{"compound": "Ga3AlO6", "space_group": "P-1", "system": "electrons", "method": "HSE06 + spin-orbit coupling", "absolute Seebeck coefficient S(T = 600 K) at doping level N = 1e+18 cm⁻³ [uV/K]": -433, "absolute Seebeck coefficient S(T = 600 K) at doping level N = 1e+19 cm⁻³ [uV/K]": -240, "absolute Seebeck coefficient S(T = 600 K) at doping level N = 1e+20 cm⁻³ [uV/K]": -85}